* monoclinic Nb₂Se₅ (No. 12): DFT-PBE shear modulus (Hill average) 9.34 GPa, Young's modulus (Hill average) 24.55 GPa